Computed values

When the (1 1 0) GaAs surface is calculated with r2SCAN+rVV10, the semilocal electron affinity is 4.11 eV and the semilocal ionisation energy is 5.13 eV. As measured, it has an electron affinity of 4.07 eV (single crystal, (110) face, photoelectric threshold minus gap) and an ionisation energy of 5.5 eV (zinc blende, single crystal, (110) face, cleaved in UHV).
When monoclinic Ag<sub>4</sub>HgGe<sub>2</sub>S<sub>7</sub> (Cc) is calculated with the study of doping limits (r2SCAN, against HSE06's band edges), the n-type doping limit below the conduction-band bottom is 0.52 eV, the p-type doping limit above the valence-band top is 0.48 eV and the higher doping limit is 0.52 eV.
We ran r2SCAN+rVV10, against HSE06's band edges on As on Se's site in Cd5SeS4 (R3m) and found that its defect's acceptor level, above the valence-band top is 1.00 eV and its defect's deepest level, from the nearer band edge is 0.71 eV.
When Cd2AuAlS4 (I-42m) is calculated with r2SCAN meta-GGA, the magnetic moment is 0.00 μB/atom.
When the (1 0 0) tetragonal CuAlGeTe<sub>4</sub> surface (I-4) is calculated with r2SCAN+rVV10, the ionization potential is 4.74 eV.
We ran r2SCAN meta-GGA on the (1 1 1) tetragonal Cr<sub>2</sub>B surface (non-spin-polarized) and found that its work function is 4.40 eV. When Cr2B (phase not stated) is measured, the work function is 2.58 eV (298 K).
When the (021) surface of HfTa2Si6 (C222) is calculated with r2SCAN meta-GGA, the surface energy is 1.86 J/m2.
We ran HSEsol on BeSnSb2 (I-42d) and found that its theoretical least direct gap is 0.75 eV, its density is 5.67 g/cm³ and its energy above competing phases is -28 meV/atom.